Computed values

Formula, Case, Theory, Remark, ΔBE(Ti 2p3/2) vs. the substrate peak [eV]
bare C54-TiSi2(001), "surface Ti atom (bonded to H and 8 Si, and to C and Al of the adsorbate; 0.1 Å above the adsorbate-free surface's top heavy atom) beside intact adsorbed AlMe2(OiPr), coverage 0.64 per nm²", RPBE ΔSCF on r2SCAN+rVV10 geometries, "its lab check passed, but had no case like this; the thin slab distorts; the surface is metastable, as it has a lower form; a bond of the surface opens", 0.62